MACE-MPA-0 (machine-learned potential) run on ordered Ba0.5Sr0.5Sc2O4 (No. 1) finished: volume = 18.6 Å³/atom
MEAM (force field) run on Fe5CoNi2 (No. 139), -2% equibiaxial strain in (001) finished: energy relative to the unstrained cell = 6.721 meV/atom, mean in-plane stress, positive in tension = -5.027 GPa
AM05 run on Cu4ReTe3Se (No. 8) finished: theoretical band gap = 0.00 eV
DFT-r2SCAN run on TaCu6Al5 (No. 65), +2.4% (001) biaxial strain, out-of-plane dimension fixed finished: mean distance to the nearest neighbour = 2.554 Å, shortest distance from Ta to its first shell of neighbours = 2.697 Å, longest distance from Ta to its first shell of neighbours = 3.148 Å
PET-OMat-S (machine-learned potential) run on MgTiCdGa (No. 47), in the MgTiZnGa lattice finished: shear modulus (Hill average) = 65.13 GPa, Young's modulus (Hill average) = 165.8 GPa, Poisson's ratio (Hill average) = 0.273, longitudinal speed of sound in a polycrystal = 5.695 km/s, transverse speed of sound in a polycrystal = 3.183 km/s, elastic Debye temperature = 415.0 K
DFT-PBEsol run on Ca3NiO4 (No. 167) finished: formation energy = -2.37 eV/atom
r2SCAN+rVV10 run on C6H14N8NiO2 (No. 14), at 4 gigapascals finished: longest distance from H to its first shell of neighbours = 1.091 Å, change in volume = -13.32 %
r2SCAN+rVV10 run on CoAu5 (P4/mmm), +1.5% biaxial strain in the (001) plane (remark: doubtful: the run may have ended in a false, metastable or unconverged electronic or spin state) finished: volume = 16.5 Å³/atom